r²SCAN run on Zn3Ag2 (space group I4/mmm) finished: unscreened Drude plasma frequency ħω_p = 8.90 eV, minimum unscreened plasma energy over polarizations = 8.72 eV, lowest plasmon frequency = 10.08 eV, −ε′/ε″ (633 nm) = 0.80, solar absorptance of an opaque sample = 20 %, VLT (10 nm film) = 21 %
r²SCAN run on PtCu2Ga2 (space group C2/m) finished: unscreened Drude plasma frequency ħω_p = 6.53 eV, minimum unscreened plasma energy over polarizations = 5.68 eV, lowest plasmon frequency = 16.63 eV, −ε′/ε″ (633 nm) = 0.44, solar absorptance of an opaque sample = 33 %, VLT (10 nm film) = 25 %
r²SCAN run on Hf2ZnAl5 (space group Pbam) finished: unscreened Drude plasma frequency ħω_p = 5.38 eV, minimum unscreened plasma energy over polarizations = 5.31 eV, lowest plasmon frequency = 16.43 eV, solar absorptance of an opaque sample = 39 %, VLT (10 nm film) = 23 %, width of the hyperbolic frequency range = 0.00 eV
r²SCAN run on CaGeAs (space group P4/nmm) finished: unscreened Drude plasma frequency ħω_p = 4.25 eV, minimum unscreened plasma energy over polarizations = 2.53 eV, lowest plasmon frequency = 1.32 eV, width of the transparent window on the high-energy side of the plasmon = 0.00 eV, solar absorptance of an opaque sample = 55 %, VLT (10 nm film) = 35 %
r²SCAN run on SnPt4La2Si3 (space group P-4m2) finished: unscreened Drude plasma frequency ħω_p = 4.57 eV, minimum unscreened plasma energy over polarizations = 2.75 eV, lowest plasmon frequency = 15.55 eV, −ε′/ε″ (633 nm) = 0.10, solar absorptance of an opaque sample = 43 %, VLT (10 nm film) = 35 %
r²SCAN run on PdMg3 (space group Pnma) finished: unscreened Drude plasma frequency ħω_p = 5.78 eV, minimum unscreened plasma energy over polarizations = 5.10 eV, lowest plasmon frequency = 9.91 eV, −ε′/ε″ (633 nm) = 2.0, solar absorptance of an opaque sample = 17 %, VLT (10 nm film) = 33 %
r²SCAN run on CeSi2 (cerium disilicide) (space group I41/amd) finished: unscreened Drude plasma frequency ħω_p = 4.51 eV, minimum unscreened plasma energy over polarizations = 4.37 eV, lowest plasmon frequency = 15.35 eV, −ε′/ε″ (633 nm) = 0.09, solar absorptance of an opaque sample = 39 %, VLT (10 nm film) = 25 %
r²SCAN run on Ga3PdCa4 (space group Pmm2) finished: unscreened Drude plasma frequency ħω_p = 3.44 eV, minimum unscreened plasma energy over polarizations = 1.79 eV, lowest plasmon frequency = 11.08 eV, −ε′/ε″ (633 nm) = 0.43, solar absorptance of an opaque sample = 39 %, VLT (10 nm film) = 36 %
r²SCAN run on NbTaSn2Se4 (space group P-6m2) finished: unscreened Drude plasma frequency ħω_p = 3.89 eV, minimum unscreened plasma energy over polarizations = 1.43 eV, lowest plasmon frequency = 19.15 eV, solar absorptance of an opaque sample = 51 %, VLT (10 nm film) = 44 %, width of the hyperbolic frequency range = 0.32 eV
r²SCAN run on InMnRh2 (space group P4/mmm) finished: unscreened Drude plasma frequency ħω_p = 4.57 eV, minimum unscreened plasma energy over polarizations = 4.42 eV, lowest plasmon frequency = 12.81 eV, solar absorptance of an opaque sample = 46 %, VLT (10 nm film) = 28 %, width of the hyperbolic frequency range = 0.00 eV
r²SCAN run on MnP-type MoAs (space group Pnma) finished: unscreened Drude plasma frequency ħω_p = 3.07 eV, minimum unscreened plasma energy over polarizations = 2.44 eV, lowest plasmon frequency = 22.40 eV, solar absorptance of an opaque sample = 46 %, VLT (10 nm film) = 27 %, width of the hyperbolic frequency range = 0.00 eV
r²SCAN run on Mo3V3Ta2 (space group Immm) finished: unscreened Drude plasma frequency ħω_p = 6.63 eV, minimum unscreened plasma energy over polarizations = 5.75 eV, lowest plasmon frequency = 11.72 eV, −ε′/ε″ (633 nm) = 0.15, solar absorptance of an opaque sample = 33 %, VLT (10 nm film) = 16 %